Relaxed structures from a DFT study of an ordered monolayer of the sulfonic acid C6H6O3S (R-SO3H → RSO3* + ½ H2, R = phenyl) on bare Cu(100)

They can include metastable forms, forms that only their symmetry keeps from distorting, and reference structures, such as a clean host or a free molecule. Many lattices were held, and may come from another functional. Learned potentials proposed many of the starting structures, and made any amorphous part.

A slab (12 C, 24 Cu, 10 H, 6 O and 2 S atoms), relaxed in rev-vdW-DF2 with the first 12 atoms held:
54
Lattice="5.035 0 0 0 7.5525 0 0 0 30" pbc="T T F"
Cu 1.259 1.259 1
Cu 3.776 1.259 1
Cu 1.259 3.776 1
Cu 3.776 3.776 1
Cu 1.259 6.294 1
Cu 3.776 6.294 1
Cu 0 0 2.78
Cu 2.518 0 2.78
Cu 0 2.518 2.78
Cu 2.518 2.518 2.78
Cu 0 5.035 2.78
Cu 2.518 5.035 2.78
Cu 1.257 1.255 4.62
Cu 3.783 1.265 4.637
Cu 1.26 3.783 4.624
Cu 3.768 3.766 4.645
Cu 1.256 6.292 4.637
Cu 3.776 6.29 4.622
Cu 2.532 2.546 6.442
Cu 5.012 2.505 6.433
Cu 5.033 5.026 6.412
Cu 2.544 7.545 6.392
Cu 2.493 5.055 6.46
Cu 5.019 7.516 6.454
O 1.187 2.344 8.167
O 2.535 0.309 8.4
O 5.002 4.917 8.404
O 2.567 5.087 8.515
O 0.087 0.203 8.58
S 1.303 0.997 8.819
O 3.656 2.956 9.041
S 3.77 4.41 9.051
H 0.724 5.968 10.454
C 1.463 1.216 10.571
H 3.33 0.136 10.65
H 4.653 2.309 10.725
C 3.928 4.878 10.755
C 2.566 0.664 11.224
C 5.023 5.629 11.184
C 0.471 1.907 11.269
H 2.145 3.789 11.295
C 2.981 4.389 11.656
C 0.12 5.902 12.547
C 2.665 0.815 12.608
C 0.596 2.063 12.649
H 0.97 6.488 12.893
C 3.126 4.668 13.014
H 3.521 0.385 13.127
H 4.865 2.621 13.191
C 1.69 1.516 13.32
C 4.215 5.42 13.461
H 2.384 4.291 13.721
H 1.786 1.635 14.403
H 4.328 5.638 14.526

A slab (12 C, 24 Cu, 10 H, 6 O and 2 S atoms), relaxed in rev-vdW-DF2 with the first 12 atoms held:
54
Lattice="5.035 0 0 0 7.5525 0 0 0 30" pbc="T T F"
Cu 1.259 1.259 1
Cu 3.776 1.259 1
Cu 1.259 3.776 1
Cu 3.776 3.776 1
Cu 1.259 6.294 1
Cu 3.776 6.294 1
Cu 0 0 2.78
Cu 2.518 0 2.78
Cu 0 2.518 2.78
Cu 2.518 2.518 2.78
Cu 0 5.035 2.78
Cu 2.518 5.035 2.78
Cu 1.27 1.272 4.643
Cu 3.796 1.268 4.646
Cu 1.271 3.764 4.649
Cu 3.797 3.769 4.629
Cu 1.234 6.293 4.615
Cu 3.746 6.291 4.618
Cu 2.493 0.069 6.44
Cu 2.602 2.586 6.446
Cu 5.022 4.964 6.428
Cu 2.464 5.136 6.409
Cu 4.975 7.457 6.397
Cu 0.1 2.426 6.533
O 3.077 2.88 8.415
O 4.867 4.575 8.437
O 4.988 7.238 8.439
O 2.318 0.348 8.454
O 2.504 5.247 8.506
O 0.543 2.037 8.71
S 0.959 0.649 8.943
S 3.502 4.22 8.867
C 3.548 4.127 10.63
H 2.855 6.845 10.602
C 1.025 0.418 10.696
H 1.707 3.01 10.686
H 0.358 5.23 10.797
H 4.237 1.529 11.023
C 2.516 3.443 11.276
C 4.6 4.708 11.336
C 2.078 7.247 11.255
C 0.012 0.965 11.488
C 2.114 7.071 12.639
C 2.554 3.322 12.664
C 4.618 4.585 12.728
C 0.064 0.784 12.869
H 2.935 6.508 13.083
H 1.76 2.774 13.174
H 0.404 5.03 13.29
C 1.114 0.065 13.445
C 3.604 3.89 13.389
H 4.312 1.21 13.494
H 3.634 3.789 14.478
H 1.152 7.48 14.53

A slab (12 C, 24 Cu, 10 H, 6 O and 2 S atoms), relaxed in rev-vdW-DF2 with the first 12 atoms held:
54
Lattice="2.5175 7.5525 0 -5.035 0 0 0 0 30" pbc="T T F"
Cu -3.776 1.259 1
Cu -1.259 1.259 1
Cu -1.259 3.776 1
Cu 1.259 3.776 1
Cu -1.259 6.294 1
Cu 1.259 6.294 1
Cu -2.518 0 2.78
Cu 0 0 2.78
Cu -2.518 2.518 2.78
Cu 0 2.518 2.78
Cu -2.517 5.035 2.78
Cu 0 5.035 2.78
Cu -3.775 1.263 4.648
Cu -1.265 1.25 4.635
Cu -3.779 3.765 4.646
Cu -1.25 3.783 4.625
Cu -1.253 6.299 4.641
Cu 1.247 6.299 4.642
Cu -2.533 2.512 6.444
Cu 0.031 2.541 6.44
Cu -2.505 5.034 6.393
Cu -2.512 7.529 6.423
Cu -0.013 5.057 6.473
Cu -0.039 7.538 6.49
O -1.25 2.351 8.131
O -2.517 4.926 8.375
O -0.032 0.239 8.454
O 0.084 5.061 8.543
O -2.476 0.315 8.675
S -1.208 1.032 8.855
O -3.818 2.935 8.999
S 1.308 4.391 9.038
H -1.604 5.743 10.394
H -4.092 0.444 10.646
C -1.001 1.353 10.586
C 1.519 4.826 10.742
H -2.898 2.341 10.755
C -2.346 5.463 11.145
C 0.154 0.919 11.229
C -2.017 1.999 11.29
H -0.314 3.854 11.339
C 0.57 4.398 11.672
C -2.153 5.704 12.505
C 0.261 1.098 12.609
C -1.883 2.187 12.664
H -1.233 6.188 12.829
C 0.771 4.667 13.025
H -3.881 0.749 13.124
H -2.669 2.708 13.208
C -0.753 1.718 13.331
C -3.109 5.33 13.444
H 0.026 4.34 13.752
H -0.655 1.849 14.412
H -2.949 5.538 14.506

A slab (12 C, 28 Cu, 10 H, 6 O and 2 S atoms), relaxed in rev-vdW-DF2 with the first 14 atoms held:
58
Lattice="-7.5525 2.5175 0 -2.5175 -5.035 0 0 0 30" pbc="T T F"
Cu -3.776 -3.776 1
Cu -8.811 -1.259 1
Cu -6.294 -1.259 1
Cu -3.776 -1.259 1
Cu -1.259 -1.259 1
Cu -6.294 1.259 1
Cu -3.776 1.259 1
Cu -7.553 -2.517 2.78
Cu -5.035 -2.518 2.78
Cu -2.518 -2.518 2.78
Cu -7.553 0 2.78
Cu -5.035 0 2.78
Cu -2.518 0 2.78
Cu 0 0 2.78
Cu -6.298 -3.759 4.641
Cu -3.782 -3.773 4.647
Cu -3.77 -1.271 4.634
Cu -1.256 -1.266 4.646
Cu -6.3 1.264 4.646
Cu -8.8 -1.257 4.66
Cu -6.299 -1.264 4.656
Cu -5.024 0 6.405
Cu -2.558 0.009 6.443
Cu -0.086 0.017 6.428
Cu -7.574 -2.515 6.481
Cu -5.038 -2.529 6.456
Cu -2.43 -2.533 6.451
Cu -7.489 -0.014 6.501
O -3.6 -0.175 8.416
O -7.844 -2.786 8.518
O -4.849 -2.311 8.494
O -0.235 -0.087 8.503
O -2.383 -2.308 8.553
O -6.743 0.213 8.585
S -3.623 -1.58 8.902
S -6.609 1.645 8.946
C -3.704 -1.539 10.666
C -6.609 1.76 10.712
H -3.681 -3.7 10.782
H -7.408 -1.969 10.753
H -3.731 0.613 10.769
H -8.342 0.48 10.893
C -3.736 -2.763 11.344
C -8.17 -2.479 11.349
C -3.764 -0.319 11.338
C -7.605 1.087 11.426
C -3.841 -2.754 12.733
C -8.211 -2.368 12.74
C -3.872 -0.329 12.73
C -7.636 1.214 12.815
H -7.463 -1.757 13.25
H -3.865 -3.702 13.274
H -3.932 0.618 13.269
C -3.914 -1.539 13.425
H -8.416 0.701 13.382
C -6.68 1.997 13.47
H -4.001 -1.538 14.515
H -6.707 2.089 14.559

A slab (12 C, 28 Cu, 10 H, 6 O and 2 S atoms), relaxed in rev-vdW-DF2 with the first 14 atoms held:
58
Lattice="-7.5525 2.5175 0 -2.5175 -5.035 0 0 0 30" pbc="T T F"
Cu -3.776 -3.776 1
Cu -8.811 -1.259 1
Cu -6.294 -1.259 1
Cu -3.776 -1.259 1
Cu -1.259 -1.259 1
Cu -6.294 1.259 1
Cu -3.776 1.259 1
Cu -7.553 -2.517 2.78
Cu -5.035 -2.518 2.78
Cu -2.518 -2.518 2.78
Cu -7.553 0 2.78
Cu -5.035 0 2.78
Cu -2.518 0 2.78
Cu 0 0 2.78
Cu -3.769 -3.788 4.634
Cu -8.81 -1.262 4.646
Cu -6.301 -1.251 4.642
Cu -1.266 -1.257 4.649
Cu -3.778 -1.244 4.642
Cu -6.284 1.261 4.658
Cu -3.781 1.25 4.652
Cu -9.984 -2.532 6.448
Cu -5.027 -2.516 6.399
Cu -7.637 0.018 6.431
Cu -7.493 -2.531 6.49
Cu -2.562 -2.506 6.452
Cu -5.052 0.002 6.475
Cu -2.516 -0.008 6.457
O -3.549 -2.69 8.454
O -9.924 -2.329 8.545
O -5.313 -0.264 8.513
O -7.776 -0.106 8.508
O -2.317 0.229 8.487
O -6.709 -2.313 8.552
S -3.598 -4.102 8.909
S -6.588 -0.886 8.936
C -3.677 -4.103 10.673
H -1.14 -1.231 10.732
C -6.582 -0.805 10.703
H -3.706 -1.955 10.834
H -4.863 0.5 10.766
H -8.313 -2.091 10.861
C -1.192 -0.309 11.319
C -3.738 -2.901 11.377
C -7.576 -1.492 11.405
C -5.625 -0.022 11.353
C -1.296 -0.337 12.708
C -5.664 0.062 12.746
C -3.846 -2.947 12.77
C -7.604 -1.394 12.796
H -1.319 -1.298 13.225
H -3.907 -2.014 13.333
H -4.915 0.664 13.267
C -3.886 -4.175 13.432
H -8.383 -1.919 13.354
C -6.649 -0.621 13.465
H -3.972 -4.203 14.521
H -6.675 -0.55 14.556

A slab (12 C, 28 Cu, 10 H, 6 O and 2 S atoms), relaxed in rev-vdW-DF2 with the first 14 atoms held:
58
Lattice="-7.5525 2.5175 0 -2.5175 -5.035 0 0 0 30" pbc="T T F"
Cu -3.776 -3.776 1
Cu -8.811 -1.259 1
Cu -6.294 -1.259 1
Cu -3.776 -1.259 1
Cu -1.259 -1.259 1
Cu -6.294 1.259 1
Cu -3.776 1.259 1
Cu -7.553 -2.517 2.78
Cu -5.035 -2.518 2.78
Cu -2.518 -2.518 2.78
Cu -7.553 0 2.78
Cu -5.035 0 2.78
Cu -2.518 0 2.78
Cu 0 0 2.78
Cu -3.771 -3.765 4.643
Cu -6.303 -1.251 4.65
Cu -6.3 1.249 4.642
Cu -3.777 1.259 4.633
Cu -3.768 -1.266 4.65
Cu -1.252 -1.276 4.656
Cu -8.819 -1.241 4.655
Cu -7.567 -2.508 6.414
Cu -5.1 -2.491 6.443
Cu -4.972 -0.025 6.442
Cu -2.505 -0.008 6.416
Cu -0.001 -0.001 6.435
Cu -2.523 -2.503 6.503
Cu -7.545 -0.014 6.506
O -8.531 -2.676 8.279
O -1.54 0.161 8.278
O -5.221 -2.718 8.573
O -4.845 0.205 8.563
O -2.765 -2.806 8.655
O -7.3 0.29 8.667
S -4.032 -3.524 8.918
S -6.032 1.009 8.919
H -8.363 -1.553 10.377
H -1.694 -0.96 10.378
C -4.111 -3.855 10.654
C -5.933 1.341 10.654
C -8.363 -2.374 11.101
C -1.68 -0.141 11.102
H -3.993 -1.757 11.155
H -6.03 -0.758 11.154
C -4.08 -2.776 11.539
C -5.944 0.261 11.539
C -8.288 -2.143 12.476
C -1.739 -0.371 12.478
H -1.795 -1.398 12.846
H -8.231 -1.116 12.845
C -4.153 -3.025 12.909
C -5.854 0.51 12.908
C -4.24 -4.339 13.378
C -5.768 1.824 13.376
H -4.132 -2.188 13.612
H -5.859 -0.328 13.61
H -8.223 -3.019 14.45
H -1.77 0.504 14.453

A slab (12 C, 32 Cu, 10 H, 6 O and 2 S atoms), relaxed in rev-vdW-DF2 with the first 16 atoms held:
62
Lattice="-7.5525 5.035 0 -2.5175 -5.035 0 0 0 30" pbc="T T F"
Cu -3.776 -3.776 1
Cu -6.294 -1.259 1
Cu -3.776 -1.259 1
Cu -1.259 -1.259 1
Cu -8.811 1.259 1
Cu -6.294 1.259 1
Cu -3.776 1.259 1
Cu -6.294 3.776 1
Cu -5.035 -2.518 2.78
Cu -2.517 -2.518 2.78
Cu -7.552 0 2.78
Cu -5.035 0 2.78
Cu -2.518 0 2.78
Cu 0 0 2.78
Cu -7.552 2.518 2.78
Cu -5.035 2.518 2.78
Cu -3.778 -3.78 4.63
Cu -6.277 -1.256 4.63
Cu -3.788 -1.259 4.619
Cu -1.241 -1.258 4.63
Cu -8.812 1.264 4.636
Cu -6.297 1.257 4.636
Cu -3.78 1.26 4.633
Cu -6.306 3.778 4.62
Cu -2.54 -4.986 6.448
Cu -5.05 -2.563 6.439
Cu -2.504 -2.509 6.403
Cu -7.548 -0.005 6.405
Cu -2.518 -0.008 6.405
Cu -5.024 2.524 6.401
Cu -5.052 0.048 6.457
Cu -7.564 2.476 6.458
O -2.664 -1.281 8.256
O -7.701 -1.222 8.262
O -4.769 -2.527 8.555
O -4.764 -0.051 8.631
O -9.817 -0.003 8.573
O -7.281 2.56 8.603
S -4.022 -1.298 8.898
S -6.539 3.802 8.898
H -6.855 -0.195 10.402
H -3.436 -3.523 10.58
C -3.711 -1.377 10.636
C -6.238 3.836 10.641
H -3.908 0.759 10.904
C -7.58 -0.605 11.11
H -8.096 2.828 11.104
C -3.433 -2.625 11.205
C -3.697 -0.199 11.388
C -7.192 3.293 11.506
C -7.357 -0.566 12.488
C -3.151 -2.689 12.57
C -3.412 -0.282 12.752
H -6.438 -0.115 12.869
C -6.953 3.343 12.88
H -2.931 -3.657 13.027
C -3.146 -1.521 13.341
C -8.298 -1.107 13.369
H -3.4 0.63 13.354
H -7.686 2.916 13.568
H -2.929 -1.578 14.411
H -8.114 -1.078 14.446

A slab (12 C, 32 Cu, 10 H, 6 O and 2 S atoms), relaxed in rev-vdW-DF2 with the first 16 atoms held:
62
Lattice="5.035 0 0 0 10.07 0 0 0 30" pbc="T T F"
Cu 1.259 1.259 1
Cu 3.776 1.259 1
Cu 1.259 3.776 1
Cu 3.776 3.776 1
Cu 1.259 6.294 1
Cu 3.776 6.294 1
Cu 1.259 8.811 1
Cu 3.776 8.811 1
Cu 0 0 2.78
Cu 2.518 0 2.78
Cu 0 2.518 2.78
Cu 2.518 2.518 2.78
Cu 0 5.035 2.78
Cu 2.518 5.035 2.78
Cu 0 7.553 2.78
Cu 2.518 7.553 2.78
Cu 1.257 1.262 4.644
Cu 3.775 1.255 4.644
Cu 1.276 3.777 4.64
Cu 3.763 3.776 4.629
Cu 1.254 6.29 4.644
Cu 3.772 6.297 4.644
Cu 1.246 8.81 4.629
Cu 3.793 8.81 4.641
Cu 0.007 2.518 6.409
Cu 0.006 5.031 6.411
Cu 2.521 7.554 6.413
Cu 2.527 10.068 6.407
Cu 5.02 0.043 6.461
Cu 2.5 2.472 6.46
Cu 2.499 5.083 6.461
Cu 5.014 7.502 6.462
O 4.885 3.795 8.236
O 2.374 8.775 8.233
O 2.782 2.558 8.608
O 2.796 5.032 8.617
O 0.278 7.551 8.619
O 0.279 10.025 8.607
S 3.541 3.786 8.906
S 1.031 8.792 8.906
H 0.354 5.347 10.41
H 2.869 7.217 10.406
C 3.904 3.783 10.636
C 1.401 8.796 10.634
H 0.01 0.318 11.075
H 2.497 2.205 11.075
C 4.87 4.681 11.107
C 2.362 7.892 11.103
C 3.237 2.897 11.484
C 0.748 9.692 11.482
C 0.133 4.684 12.469
C 2.67 7.895 12.463
C 3.547 2.915 12.846
H 3.429 7.206 12.842
C 1.069 9.68 12.841
H 0.896 5.368 12.85
C 4.508 3.804 13.336
C 2.026 8.786 13.329
H 0.565 0.307 13.517
H 3.033 2.227 13.521
H 4.752 3.809 14.401
H 2.279 8.786 14.392

A slab (12 C, 32 Cu, 10 H, 6 O and 2 S atoms), relaxed in rev-vdW-DF2 with the first 16 atoms held:
62
Lattice="-7.5525 5.035 0 -2.5175 -5.035 0 0 0 30" pbc="T T F"
Cu -3.776 -3.776 1
Cu -6.294 -1.259 1
Cu -3.776 -1.259 1
Cu -1.259 -1.259 1
Cu -8.811 1.259 1
Cu -6.294 1.259 1
Cu -3.776 1.259 1
Cu -6.294 3.776 1
Cu -5.035 -2.518 2.78
Cu -2.517 -2.518 2.78
Cu -7.552 0 2.78
Cu -5.035 0 2.78
Cu -2.518 0 2.78
Cu 0 0 2.78
Cu -7.552 2.518 2.78
Cu -5.035 2.518 2.78
Cu -6.309 -1.271 4.624
Cu -3.761 -1.265 4.611
Cu -1.255 -1.238 4.627
Cu -8.815 1.236 4.621
Cu -6.305 1.266 4.62
Cu -3.764 1.276 4.614
Cu -3.778 -3.777 4.652
Cu -6.292 3.77 4.662
Cu -5.049 0.002 6.33
Cu -4.985 -2.458 6.437
Cu -2.501 -2.499 6.402
Cu -7.534 2.512 6.409
Cu -7.511 -0.046 6.456
Cu -2.564 0.004 6.457
Cu -0.044 -0.018 6.461
Cu -5.045 2.488 6.471
O -8.773 2.374 8.199
O -3.201 0.184 8.509
O -4.88 2 8.527
O -2.487 -4.741 8.611
O -4.998 -2.488 8.556
O -7.568 0.263 8.587
S -8.793 1.032 8.886
S -3.521 1.563 8.941
H -6.795 2.333 10.435
C -8.759 1.431 10.605
C -3.554 1.545 10.71
H -6.273 -1.337 10.804
H -3.362 -0.601 10.84
H -3.157 -4.443 10.986
C -7.635 2.105 11.099
C -2.302 -3.915 11.411
C -6.204 -2.267 11.377
C -3.465 0.333 11.398
C -7.623 2.479 12.441
C -2.272 -3.532 12.754
C -6.244 -2.266 12.77
C -3.506 0.353 12.795
H -6.755 3.006 12.843
H -6.342 -1.317 13.304
H -3.432 -0.588 13.345
C -8.716 2.182 13.265
H -3.125 -3.766 13.396
C -3.636 1.565 13.478
H -8.702 2.485 14.315
H -3.668 1.573 14.57
